Q: What does rev-vdW-DF2 give for cyclo[CCH₂CH₂CHCHCH₂CH₂CH] on N-precovered Ir(111) (3.7 N per nm²) (periodic surface cell of 1.61 square nanometres) (remark: this method missed its lab check on clean surfaces)?
A: The ΔEf [CH₄(g)/H₂(g) reference] is 6.47 eV.

Task: estimate the rev-vdW-DF2 result for adsorbed Mo(PF₃) on Si-terminated Mo₅Si₃(110) (remark: this method missed its lab check; a ligand is bound by another atom than usual).
Answer: formation energy (reference phases: Mo(s), HF(g), PH₃(g), H₂(g)) -1.35 eV

Task: estimate the HSE06 result for an O vacancy near the interface of SiO2 on Si0.75Ge0.25(001) strained to Si (4.2 Å into the amorphous SiO2 from interface 1, at a site bonded to 2 Si, Fermi level at the VBM of Si0.75Ge0.25, against O2 molecules) (remark: one site in one model; not checked against measurements).
Answer: formation energy of the 0 charge state 5.37 eV

Q: What does rev-vdW-DF2 give for C adsorbed as a single atom on CoSi(100) with Co/Si termination and 3.4 CO units per nm² preadsorbed (periodic surface cell of 1.17 square nanometres) (remark: this method missed its lab check on clean surfaces; the surface itself rearranges)?
A: The ΔEf [CH₄(g)/H₂(g) reference] is 2.51 eV and the change in adsorbate binding energy from the clean surface (positive = weakened, negative = strengthened) is -0.04 eV.

Task: estimate the RPBE//rev-vdW-DF2 result for atomic H adsorbed on Al-terminated RuAl(100) precovered with 1.9 chd per nm² (1.61 nm² cell, chd: 1,3-cyclohexadiene) (remark: the same calculation in rev-vdW-DF2 missed its lab check on clean surfaces; the program warned about an electronic state).
Answer: formation energy referenced to gas-phase H₂ -0.05 eV

Q: What does HISS give for an interstitial O defect in the near-interface region of a SiO₂/4H-SiC(11̄00) stack (0.1 Å from interface 2 on the a-SiO₂ side, q = +2: 3 Si neighbours, q = -2: 2 Si neighbours, EF = E_VBM(4H-SiC), O₂ molecule as reference) (remark: one site in one model; includes a wider rearrangement of the stack; the defect moves or rebonds away from this site; not checked against measurements)?
A: The formation energy of the +1 charge state is -3.03 eV.

Q: What does optB88-vdW//rev-vdW-DF2 give for SiHI2 adsorbed on Si-terminated TaSi2(10-12) precovered with 6.5 I per nm² (1.53 nm² cell) (remark: the same calculation in rev-vdW-DF2 missed its lab check on clean surfaces; the surface itself rearranges; the layer rearranges into a higher form than its reference, and a lower one may exist; the search may have missed a lower arrangement of the layer)?
A: The formation energy referenced to gas-phase HI, SiH₄ and H₂ is -1.01 eV.

Task: estimate the optB88-vdW//rev-vdW-DF2 result for Al(CH₃)₂* on Al₃Ta(110) (Al-terminated) with 5.7 I per nm² pre-adsorbed (periodic surface cell of 1.4 square nanometres) (remark: the same calculation in rev-vdW-DF2 missed its lab check on clean surfaces; an adsorbed state may be short-lived).
Answer: reaction energy of formation from solid aluminum, gaseous CH₄ and gaseous H₂ 0.05 eV

Task: estimate the optB88-vdW//rev-vdW-DF2 result for AlH2Cp adsorbed on Al/Cu-terminated θ-CuAl2(101) (remark: the same calculation in rev-vdW-DF2 missed its lab check).
Answer: formation energy (against AlH2Cp(g)) -1.54 eV and reaction energy of formation from solid aluminum, gaseous CH₄ and gaseous H₂ 4.87 eV

Q: What does r2SCAN give for O interstitial near the amorphous HfO₂/amorphous InGaZn₄O₇ interface (0.1 Å into the amorphous InGaZn4O7 from interface 2, bonded to 2 O at charge +2, bonded to 1 Ga + 1 Hf + 1 Zn at charge -2, Fermi level at the VBM of amorphous InGaZn4O7, against O2 molecules) (remark: one site in one model; not converged with the cell's size; not checked against measurements)?
A: The formation energy of the -2 charge state is 2.15 eV.

Q: What does rev-vdW-DF2 give for Al(N(CH3)2)2 adsorbed on Al/Cu-terminated η2-CuAl(001) (axes b < c < a) (remark: this method missed its lab check)?
A: The formation energy (reference phases: Al(s), CH₄(g), NH₃(g), H₂(g)) is 0.90 eV.

Task: estimate the optB88-vdW//rev-vdW-DF2 result for Al(acac)I adsorbed on Al-terminated NiAl(100) (acac: acetylacetonate) (remark: the same calculation in rev-vdW-DF2 missed its lab check).
Answer: reaction energy of formation from solid aluminum and the gases CH₄, H₂O, HI and H₂ -1.11 eV

Q: What does HISS give for Ga_Al defect near the interface between amorphous Al₂O₃ and the amorphous In₃GaZn₂O₈ beneath it (1.2 Å into the amorphous Al2O3 from interface 2, at a site bonded to 4 O, Fermi level at the VBM of amorphous In3GaZn2O8, against α-Ga and fcc Al) (remark: one site in one model; a hybrid's energy for a metal is a doubtful reference; not checked against measurements)?
A: The formation energy of the 0 charge state is 3.00 eV.

Task: estimate the r2SCAN+rVV10//rev-vdW-DF2 result for adsorbed CH₃CHOH on Ru(0001) with preadsorbed CH₂CHCHCH₂ at 2.0 per nm² (periodic surface cell of 1.02 square nanometres) (remark: the same calculation in rev-vdW-DF2 missed its lab check on clean surfaces).
Answer: formation energy referenced to gas-phase CH₄, H₂O and H₂ 1.46 eV and change in adsorbate binding energy from the clean surface (positive = weakened, negative = strengthened) 0.22 eV

Q: What does HISS give for C_i near the SiO₂/Si₃N₄ interface (1.3 Å into the amorphous SiO2 from interface 2, bonded to 1 N + 1 O + 1 Si at charge +2, bonded to 1 O + 2 Si at charge -2, Fermi level at the VBM of amorphous Si3N4, against graphite) (remark: one site in one model; not checked against measurements)?
A: The formation energy of the -1 charge state is 5.84 eV and the formation energy of the -2 charge state is 10.25 eV.

Task: estimate the rev-vdW-DF2 result for MoO adsorbed on Si-terminated Mo3Si(110) precovered with 14.8 Si per nm² (1.35 nm² cell) (remark: this method missed its lab check on clean surfaces; the surface itself rearranges; an adsorbed state may be short-lived; the layer has a lower arrangement that the search missed).
Answer: reaction energy of formation from solid molybdenum, gaseous H₂O and gaseous H₂ -0.37 eV and change in adsorbate binding energy from the clean surface (positive = weakened, negative = strengthened) -0.28 eV

Q: What does RPBE//rev-vdW-DF2 give for C₂H₅ on Cl/Rh(111) at an Cl precoverage of 6.0 atoms/nm² (periodic surface cell of 1.01 square nanometres) (remark: the same calculation in rev-vdW-DF2 missed its lab check on clean surfaces)?
A: The ΔEf [CH₄(g)/H₂(g) reference] is 2.08 eV and the change in adsorbate binding energy from the clean surface (positive = weakened, negative = strengthened) is 0.34 eV.

Q: What does r2SCAN+rVV10//rev-vdW-DF2 give for CHOH adsorbed on Mo(321) precovered with 3.0 (CH3)3CN per nm² (1.67 nm² cell) (remark: the same calculation in rev-vdW-DF2 missed its lab check on clean surfaces; the layer rearranges into a lower form than its reference; the search may have missed a lower arrangement of the layer)?
A: The formation energy referenced to gas-phase CH₄, H₂O and H₂ is 1.21 eV.

Q: What does HISS give for interstitial O near the Si(001)/HfO₂ interface (0.9 Å into the Si from interface 2, the lower (001) face of Si against HfO2, bonded to 2 Si at charge 0, bonded to 2 Si at charge -2, Fermi level at the VBM of Si, against O2 molecules) (remark: one site in one model; its rebonding leaves an atom further out short of a bond; not checked against measurements)?
A: The formation energy of the -1 charge state is 0.26 eV.

Q: What does r2SCAN give for an N-vacancy defect near the interface of pseudomorphically strained Al₀.₅Ga₀.₅N on GaN(0001) (1.5 Å into the Al0.5Ga0.5N from interface 2, the N face, (000-1), of GaN against Al0.5Ga0.5N, at a site bonded to 2 Al + 2 Ga, Fermi level at the VBM of GaN, against N2 molecules) (remark: one site in one model; not checked against measurements)?
A: The formation energy of the +3 charge state is 2.95 eV, the formation energy of the +2 charge state is 2.83 eV, the formation energy of the +1 charge state is 2.69 eV, the formation energy of the 0 charge state is 5.23 eV and the formation energy of the -1 charge state is 8.12 eV.

Task: estimate the RPBE//rev-vdW-DF2 result for atomic H adsorbed on Si-terminated MnP-type RhSi(011) (axes b < a < c) precovered with 4.4 CH2CHCH2 per nm² (1.58 nm² cell) (remark: the same calculation in rev-vdW-DF2 missed its lab check on clean surfaces).
Answer: formation energy referenced to gas-phase H₂ -0.20 eV and change in adsorbate binding energy from the clean surface (positive = weakened, negative = strengthened) 0.02 eV

Task: estimate the HISS result for Na interstitial near the amorphous Al₂O₃/amorphous InGaZn₄O₇ interface (1.4 Å into the amorphous Al2O3 from interface 1, bonded to 6 O at charge +1, Fermi level at the VBM of amorphous InGaZn4O7, against bcc Na) (remark: one site in one model; a hybrid's energy for a metal is a doubtful reference; not checked against measurements).
Answer: formation energy of the +1 charge state -4.08 eV

Q: What does HISS give for H interstitial in 4:1:1 (In:Sn:Zn) amorphous In-Sn-Zn oxide (averaged over sites, Fermi level at EC, chemical potential from ½H₂) (remark: a learned potential made the glass; not checked against measurements)?
A: The energy required to form the defect in charge state +1 is -0.85 eV and the DFE in charge state -1 (hydride only in charge state -1) is 1.14 eV.

Task: estimate the RPBE//rev-vdW-DF2 result for Ti(CH₃) on the Si/Ti-terminated C54 TiSi₂(131) surface (a < b < c setting) (remark: the same calculation in rev-vdW-DF2 missed its lab check).
Answer: reaction energy of formation from solid titanium, gaseous CH₄ and gaseous H₂ 0.35 eV